DFT results

According to r²SCAN, NO4ScTi2 (No. 63) has a density ρ of 3.82 g/cm³ and an atomization energy per atom of 6.81 eV per atom.